1. monoclinic hafnium(IV) oxide, Si on the Hf site adjacent to Si on the Hf site, charge -1, spin 1/2, about C1 symmetry, nucleus: O with 3 Hf at 2.09 to 2.15 Å, 2.75 Å from the atom with the most spin: r2SCAN on HSE06 geometries (remark: this charge is never the stable one; in a test radical the isotropic part was over 25% off the all-electron value) isotropic hyperfine interaction with the oxygen-17 nucleus -61.3 MHz, ¹⁷O dipolar hyperfine coupling T (A∥ = a_iso + 2T) -6.87 MHz
2. m-zirconium(IV) oxide, La on the Zr site adjacent to Si on the Zr site, charge 0, spin 1/2, about C1 symmetry, nucleus: O with 3 Zr at 2.03 to 2.14 Å, 2.66 Å from the atom with the most spin: DD-PBE0 on HSE06 geometries (remark: a lower, rearranged state exists) isotropic hyperfine interaction with the oxygen-17 nucleus -7.96 MHz, ¹⁷O dipolar hyperfine coupling T (A∥ = a_iso + 2T) -6.72 MHz, ¹⁷O quadrupolar coupling constant CQ -0.48 MHz, ∫(ρ↑ − ρ↓) dV over the atom's Voronoi cell 0.039 electrons
3. α-aluminum(III) oxide [R-3c], Hf on the Al site adjacent to an Al vacancy defect, charge 0, spin 1, about C1 symmetry, nucleus: O with 3 Al at 1.88 to 1.95 Å, with the most spin: PBEsol on HSE06 geometries isotropic hyperfine interaction with the oxygen-17 nucleus -13.7 MHz, ¹⁷O dipolar hyperfine coupling T (A∥ = a_iso + 2T) -46.9 MHz, ¹⁷O quadrupolar coupling constant CQ -9.05 MHz, ∫(ρ↑ − ρ↓) dV over the atom's Voronoi cell 0.609 electrons
4. β-gallium sesquioxide, Fe on the Ga site adjacent to Mg on the Ga site, charge 0, spin 2, on the Ga site with 6 O at a mean 2.00 Å and the Ga site with 6 O at a mean 2.00 Å, about C1 symmetry, nucleus: O with 2 Ga at 1.87 to 1.99 Å and 1 Fe at 1.89 Å, 1.89 Å from the atom with the most spin: PBEsol on HSE06 geometries isotropic hyperfine interaction with the oxygen-17 nucleus -8.70 MHz, ¹⁷O dipolar hyperfine coupling T (A∥ = a_iso + 2T) -3.03 MHz, ¹⁷O quadrupolar coupling constant CQ 4.59 MHz, ∫(ρ↑ − ρ↓) dV over the atom's Voronoi cell 0.113 electrons
5. magnesium monoxide (MgO) [Fm-3m], Al on the Mg site adjacent to Ti on the Mg site, charge +1, spin 1, about C2v symmetry, nucleus: O with 1 Al at 1.96 Å and 5 Mg at 2.10 to 2.25 Å, 4.59 Å from the atom with the most spin, mean of 2 alike: PBEsol on HSE06 geometries isotropic hyperfine interaction with the oxygen-17 nucleus -2.87 MHz, ¹⁷O dipolar hyperfine coupling T (A∥ = a_iso + 2T) -0.13 MHz, ¹⁷O quadrupolar coupling constant CQ -1.53 MHz, ∫(ρ↑ − ρ↓) dV over the atom's Voronoi cell 0.002 electrons
6. HfZrO4 [Pc], W on Hf's site next to interstitial O, polar orthorhombic phase, Hf and Zr in alternate (001) planes, charge +1, spin 1/2, about C1 symmetry, nucleus: O with 1 W at 1.91 Å, 1 O at 1.97 Å, 1 Hf at 2.18 Å and 1 Zr at 2.46 Å, part of the defect, 1.97 Å from the atom with the most spin: DD-PBE0 on HSE06 geometries (remark: this charge is never the stable one) isotropic hyperfine interaction with the oxygen-17 nucleus -65.8 MHz, ¹⁷O dipolar hyperfine coupling T (A∥ = a_iso + 2T) -59.9 MHz, ∫(ρ↑ − ρ↓) dV over the atom's Voronoi cell 0.359 electrons